Simulation summary

Mg4Nb2O9 [P-3c1] / r2SCAN+rVV10 / K0 164 GPa
BeCs2I4 [No. 11] / r2SCAN+rVV10 / K0 11 GPa
Rb2GeW3O12 [No. 212] / r²SCAN / K0 138 GPa
AgPt6Hf [No. 166] / r²SCAN / K0 230 GPa
CuYLaPO2 [No. 186] / r²SCAN / K0 121 GPa
Nb3Ag2O9 [No. 1] / r²SCAN / K0 149 GPa
BiSbTe [No. 62] / r2SCAN+rVV10 / K0 28 GPa
CsNO3 [P31] / r2SCAN+rVV10 / K0 25 GPa; vs experiment: bulk modulus = 19.2 GPa
SnIrFe [No. 216] / r²SCAN / K0 155 GPa
Mo2Tc2C3 [C2/m] / r²SCAN / K0 220 GPa
AsTe3 [No. 166] / r2SCAN+rVV10 / K0 62 GPa
Sn2Ca2SeS3 [No. 139] / r2SCAN+rVV10 / K0 60 GPa
Al2Ti6O [No. 225] / r²SCAN / K0 143 GPa
Mg3Cu2 [C2/m] / LDA / K0 63 GPa
SrYScHf2N5 [R3m] / r²SCAN / K0 191 GPa
Rb3S2H3Se [No. 14] / r2SCAN+rVV10 / K0 15 GPa
CF2 [Pnma] / r2SCAN+rVV10 / K0 30 GPa
W2HfO6 [No. 14] / r²SCAN / K0 274 GPa
MgAg2GeO4 [No. 10] / r²SCAN / K0 144 GPa
Zr3Sr2N5 [No. 11] / r²SCAN / K0 152 GPa
cupric telluride [No. 129] / r2SCAN+rVV10 / K0 34 GPa
Zr10Hf5YLiO30 [No. 1] / r²SCAN / K0 186 GPa
HfTiC [P63/mmc] / GGA-PBEsol / K0 153 GPa
Hf2PbB3 [P-6m2] / r²SCAN / K0 104 GPa